Computed values

Calculations on *RuCl4 → *RuCl3 + *Cl on C2H5*-precovered Ru(0001), 4.9 C2H5* nm⁻² (cell cross-section 1.02 nm^2) with harmonic transition-state theory on RPBE//rev-vdW-DF2 (remark: the layer has a lower arrangement that the search missed; the barrier may be too high, as the path starts above the reactants' lowest state; the layer rearranges into a higher form than its reference, and a lower one may exist; the search may have missed a lower arrangement of the layer; any barrier to entering the layer is left out; may be too fast, as any rise to the separated fragments isn't counted) yield a log10(s<sub>r</sub>) at 300 °C, with s<sub>r</sub> the reactive sticking coefficient without blocking by the layer of -4.2. Calculations on the elementary step SiH<sub>2</sub>Cl<sub>2</sub>* → SiHCl<sub>2</sub>* + H* on the F-precovered (10.1 per nm²) Si-terminated RhSi(011) surface of MnP type, axes b < a < c (slab area 1.58 × 10⁻¹⁴ cm² per cell) with harmonic transition-state theory on rev-vdW-DF2 (remark: this method missed its lab check on clean surfaces' barriers; the layer has a lower arrangement that the search missed; the surface itself rearranges; counts from the reactant's rearranged layer; may include a further rebuilding of the surface; any barrier to entering the layer is left out) yield a log10(s<sub>r</sub>) at 300 °C, with s<sub>r</sub> the reactive sticking coefficient without blocking by the layer of -2.0.